Computed values

Formula & Symmetry & Method & Result \\
\hline
CsFeUN3 & P21/m & DFT (r2SCAN) & distance between the nearest iron and nitrogen atoms 1.92 Å; distance between the nearest uranium and nitrogen atoms 2.23 Å; distance between the nearest cesium and nitrogen atoms 3.28 Å \\
cubic Ba$_2$LaAuO$_6$ & No. 225 & DFT (r2SCAN) & distance between the nearest gold and oxygen atoms 1.99 Å; distance between the nearest lanthanum and oxygen atoms 2.31 Å; distance between the nearest barium and oxygen atoms 3.05 Å \\
orthorhombic NaBeCrS$_3$ & No. 63 & DFT (r2SCAN) & distance between the nearest beryllium and sulfur atoms 2.07 Å; distance between the nearest chromium and sulfur atoms 2.41 Å; distance between the nearest sodium and sulfur atoms 2.91 Å \\
BaPt4B & Pnma & DFT (r2SCAN) & distance between the nearest platinum and boron atoms 2.07 Å; distance between the nearest barium and platinum atoms 3.18 Å \\
orthorhombic MgAg$_5$ & No. 65 & DFT (r2SCAN) & distance between the nearest magnesium and silver atoms 2.89 Å; closest Ag–Ag contact distance 2.90 Å \\
monoclinic LaMnZn$_{11}$ & No. 12 & DFT (r2SCAN) & distance between the nearest manganese and zinc atoms 2.56 Å; closest Zn–Zn contact distance 2.56 Å; distance between the nearest lanthanum and zinc atoms 3.20 Å \\
orthorhombic Y$_2$Pd$_5$Cu & No. 55 & DFT (r2SCAN) & distance between the nearest palladium and copper atoms 2.78 Å; distance between the nearest yttrium and palladium atoms 2.83 Å \\
monoclinic Ag$_2$NiInF$_8$ & No. 10 & r²SCAN+U & distance between the nearest nickel and fluorine atoms 1.95 Å; distance between the nearest indium and fluorine atoms 2.10 Å; distance between the nearest silver and fluorine atoms 2.21 Å \\
monoclinic C$_{15}$H$_{16}$N$_2$O$_2$ & No. 4 & r²SCAN+rVV10 & distance between the nearest carbon and hydrogen atoms 1.08 Å; distance between the nearest carbon and oxygen atoms 1.22 Å; distance between the nearest carbon and nitrogen atoms 1.33 Å; closest C–C contact distance 1.38 Å \\
orthorhombic AgZn$_2$Ga & No. 44 & DFT (r2SCAN) & distance between the nearest zinc and gallium atoms 2.72 Å; distance between the nearest silver and zinc atoms 2.74 Å \\
trigonal HfGeCl$_6$ & No. 163 & r²SCAN+rVV10 & distance between the nearest hafnium and chlorine atoms 2.46 Å; distance between the nearest germanium and chlorine atoms 2.64 Å \\
orthorhombic CsAuThTe$_3$ & No. 63 & r²SCAN+rVV10 & distance between the nearest gold and tellurium atoms 2.77 Å; distance between the nearest thorium and tellurium atoms 3.11 Å; distance between the nearest cesium and tellurium atoms 3.78 Å \\
orthorhombic Ti$_3$Cu$_4$Zn$_2$ & No. 66 & DFT (r2SCAN) & closest Cu–Cu contact distance 2.45 Å; distance between the nearest copper and zinc atoms 2.45 Å; closest Ti–Ti contact distance 2.54 Å \\
monoclinic Sr$_4$Ag$_2$Au$_5$ & No. 10 & DFT (r2SCAN) & closest Ag–Ag contact distance 2.65 Å; distance between the nearest silver and gold atoms 2.72 Å; closest Au–Au contact distance 2.80 Å; distance between the nearest strontium and gold atoms 3.12 Å \\
cubic MnFeNiAl & No. 216 & DFT (r2SCAN) & distance between the nearest iron and aluminum atoms 2.48 Å; distance between the nearest manganese and iron atoms 2.48 Å; distance between the nearest manganese and nickel atoms 2.48 Å \\
triclinic LiMo$_4$O$_6$(PO$_4$)$_4$ & No. 2 & r²SCAN+U & distance between the nearest phosphorus and oxygen atoms 1.50 Å; distance between the nearest molybdenum and oxygen atoms 1.65 Å; distance between the nearest lithium and oxygen atoms 2.07 Å \\
tetragonal Sr$_5$Zn$_2$Bi & No. 140 & DFT (r2SCAN) & closest Zn–Zn contact distance 2.59 Å; distance between the nearest strontium and zinc atoms 3.36 Å; distance between the nearest strontium and bismuth atoms 3.58 Å \\
hexagonal Ba$_2$Au$_3$In$_6$ & No. 189 & DFT (r2SCAN) & distance between the nearest gold and indium atoms 2.77 Å; distance between the nearest barium and gold atoms 3.59 Å \\
hexagonal BaMg$_2$Pd$_3$ & No. 191 & DFT (r2SCAN) & distance between the nearest magnesium and palladium atoms 2.68 Å; distance between the nearest barium and magnesium atoms 3.41 Å \\
monoclinic TiICl$_3$ & No. 11 & r²SCAN+rVV10 & distance between the nearest titanium and chlorine atoms 2.18 Å; distance between the nearest titanium and iodine atoms 2.53 Å \\
tetragonal Ti$_3$MoMn$_2$ & No. 123 & DFT (r2SCAN) & distance between the nearest titanium and manganese atoms 2.67 Å; distance between the nearest titanium and molybdenum atoms 2.70 Å \\
tetragonal Ba$_2$Ca & No. 139 & DFT (r2SCAN) & distance between the nearest barium and calcium atoms 4.16 Å \\
orthorhombic Cs$_3$LiSn$_4$ & No. 63 & DFT (r2SCAN) & closest Sn–Sn contact distance 2.90 Å; distance between the nearest lithium and tin atoms 2.92 Å; distance between the nearest cesium and tin atoms 3.85 Å \\
ZrFe2CP & Cmcm & DFT (r2SCAN) & distance between the nearest iron and carbon atoms 1.83 Å; distance between the nearest iron and phosphorus atoms 2.26 Å; distance between the nearest zirconium and carbon atoms 2.40 Å \\
orthorhombic YScTe$_2$ & No. 44 & r²SCAN+rVV10 & distance between the nearest scandium and tellurium atoms 2.99 Å; distance between the nearest yttrium and tellurium atoms 3.08 Å \\
CeCs3F6 & Fm-3m & r²SCAN+U & distance between the nearest cerium and fluorine atoms 2.29 Å; distance between the nearest cesium and fluorine atoms 2.80 Å \\
monoclinic Ag$_3$ClF$_4$ & No. 9 & DFT (r2SCAN) & distance between the nearest silver and fluorine atoms 2.10 Å; distance between the nearest silver and chlorine atoms 2.45 Å \\
tetragonal La$_{12}$MgIn$_3$ & No. 123 & DFT (r2SCAN) & closest La–La contact distance 3.55 Å; distance between the nearest lanthanum and indium atoms 3.58 Å; distance between the nearest lanthanum and magnesium atoms 3.61 Å \\
rhombohedral Tl$_2$MnTe$_3$O$_{12}$ & No. 166 & DFT (r2SCAN) & distance between the nearest manganese and oxygen atoms 1.88 Å; distance between the nearest tellurium and oxygen atoms 1.88 Å; distance between the nearest thallium and oxygen atoms 2.98 Å \\
NdSb & P4/mmm & r²SCAN+rVV10 & distance between the nearest neodymium and antimony atoms 3.36 Å \\
monoclinic Na$_3$LiCuTeO$_6$ & No. 5 & DFT (r2SCAN) & distance between the nearest tellurium and oxygen atoms 1.91 Å; distance between the nearest copper and oxygen atoms 2.02 Å; distance between the nearest lithium and oxygen atoms 2.08 Å; distance between the nearest sodium and oxygen atoms 2.27 Å \\
monoclinic CsK$_4$Pu$_3$O$_{12}$ & No. 12 & r²SCAN+U & distance between the nearest plutonium and oxygen atoms 1.80 Å; distance between the nearest cesium and oxygen atoms 2.65 Å; distance between the nearest potassium and oxygen atoms 2.72 Å \\